Calculated properties

Q: What does HSE06 hybrid DFT give for Hf2CuZn6 (P-3m1, #164)?
A: The density of states within about 0.4 eV of the Fermi level is 0.496 states/eV per atom.

Q: What does HSE06 hybrid DFT give for the (010) surface of K2HOBr (P21/m) (8.4 Å film)?
A: The ionization energy is 6.1 eV.

Q: What does DFT (PBEsol) give for MgTlO6I (P312)?
A: The shear modulus (Hill average) is 48.46 GPa, the Young's modulus (Hill average) is 128.3 GPa, the elastic constant C11 is 216.1 GPa, the elastic constant C12 is 98.77 GPa, the elastic constant C13 is 78.90 GPa and the elastic constant C33 is 161.3 GPa.

Q: What does r2SCAN meta-GGA give for As-site Ge in BaTaRuAs2 (I-4m2, #119) (on 1 of 10 sublattice sites)?
A: The lattice constant a is 3.973 Å, the lattice constant c is 14.20 Å, the mean distance from the doped site to its 4 nearest neighbours is 2.575 Å and the change in volume per atom is 0.079 %.

Q: What does rVV10 give for a sheet of In3GaSe3S (Pmc21) (2 layers)?
A: The ionization energy is 5.8 eV.

Task: estimate the r²SCAN+SOC result for SrAgAl5Ga (P4mm).
Answer: formation energy -0.2 eV per atom

Q: What does vdW-DF-cx give for Pd2S3 (Pmmn)?
A: The calculated band gap is 0.0 eV.

Task: estimate the r2SCAN meta-GGA result for S-site Cl (site 4 of 5) in Cd2Zn5S5Se2 (R3m, #160) (on 1 of 15 sublattice sites).
Answer: substitution energy 1.1 eV

Task: estimate the DFT-LDA result for the (11-20) surface of Y2SnC (P6_3/mmc, #194) (9.0 Å thick layer).
Answer: work function 3.2 eV

Task: estimate the HSE06 hybrid DFT result for Sr2Au4AgZn3 (C222).
Answer: density of states within about 0.4 eV of the Fermi level 0.328 states/eV per atom

Q: What does r²SCAN+rVV10 give for a neutral Sc-site vacancy in YSc2Al3N6 (P-3m1, #164) (48-atom supercell) (remark: doubtful: the moment doesn't fit the electron count, so bands are partly filled on this k-mesh)?
A: The net spin moment of the cell is 2.058 μB and the largest spin moment on one atom is 0.345 μB.

Task: estimate the HSEsol result for the (010) surface of Sr2GdO4 (Pbam, #55) (10.0 Å thick layer).
Answer: largest spin moment on one atom 6.815 μB